| crystal | space group | case | method | remark | surface energy σ [J/m^2] | expt. |
|---|---|---|---|---|---|---|
| CdIn4As4Se (0 1 0) | #31 | - | r2SCAN | - | 0.33 | - |
| Ho5Tl2Ga (3 2 1) | #140 | - | r2SCAN | - | 1.16 | - |
| Ca7MgV8O16 (1 0 -1) | #12 | - | r2SCAN | - | 1.78 | - |
| Sc3SiN | P4/mbm | (001) surface | r2SCAN | - | 1.34 | - |
| Mg2MnNb2O8 (1 1 1) | #15 | - | r2SCAN | - | 1.22 | - |
| Ti8C5 (01-12) | #166 | - | r2SCAN | - | 2.08 | - |
| Ir2Pd (01-11) | #164 | - | r2SCAN | - | 2.15 | - |
| Sc5Ga3 (0 1 1) | #55 | - | r²SCAN+rVV10 | - | 1.70 | - |
| AgCdAlTe3 (0 1 0) | #9 | - | r²SCAN+rVV10 | - | 0.40 | - |
| Mo3CoB3 (1 3 0) | #63 | spin-restricted | r2SCAN | - | 3.12 | - |
| KZnScTe3 | Cmcm | (011) surface | r²SCAN+rVV10 | - | 0.42 | - |
| low tridymite (silica) | #9 | (1 0 -1) slab | r2SCAN | may be polar | 2.22 | SiO2 (phase not stated): mean surface energy 0.287 J/m² (surface free energy in vacuo) |
| ZrGe2 | Cmcm | (010) surface | r²SCAN+rVV10 | - | 1.58 | - |
| Co5Al6 | Immm | (100) surface, no spin | PBEsol | - | 2.26 | - |
| SrSc2Te4 (1 0 0) | #62 | - | r²SCAN+rVV10 | - | 0.53 | - |
| NaTlBi4 (2 0 1) | #63 | - | r²SCAN+rVV10 | perhaps lowered by a distortion | 0.39 | - |
| W2Si (1 0 1) | #70 | - | PBEsol | - | 2.72 | - |
| Mg2Pt (1 1 0) | #140 | - | r2SCAN | - | 1.12 | - |
| Sc2MnNi3 (11-22) | #194 | - | r2SCAN | - | 1.88 | - |
| Ba8Sr7CaTi16O48 | I4mm | (001) surface, another cut | r2SCAN | may be polar | 1.16 | - |
| monoclinic Cu2SiS3 | Cc | (010) surface | r2SCAN | - | 0.49 | - |
| YPd6Si4 (11-22) | #187 | - | r2SCAN | - | 1.43 | - |
| Bi2SiO5 | Cmc21 | (310) surface | r²SCAN+rVV10 | - | 0.88 | - |
| Cu15Hg8ReSi8Te24S8 (1 1 -1) | #1 | - | r²SCAN+rVV10 | - | 0.48 | - |
| ScTi4N6 | C2/m | (131) surface | r2SCAN | - | 1.31 | - |
| Ta3Nb2Ge4 (2 0 -1) | #14 | - | r2SCAN | - | 1.71 | - |
| Be8Sn8BiAs12P3 | C2 | (111) surface | r2SCAN | may be polar | 0.84 | - |
| Mn3Fe9Co | P1 | (04-1) surface | r2SCAN | - | 2.35 | - |
| CaIn (2 2 1) | #221 | - | r²SCAN+rVV10 | perhaps lowered by a distortion | 0.91 | - |
| Bi25GaO39 (1 0 1) | #1 | - | r2SCAN | - | 0.58 | - |
| Ga2S5 | C2/m | (11-1) surface | r²SCAN+rVV10 | perhaps lowered by a distortion | 0.23 | - |
| La8MnIr24Ga15 | Cmm2 | (110) surface | r2SCAN | - | 1.61 | - |